First-principles data

We ran hybrid DFT (HSE06) on LaFeAl4 (Pmma) and found that its electronic density of states near the Fermi level (within about 0.4 eV) is 0.421 states/eV per atom.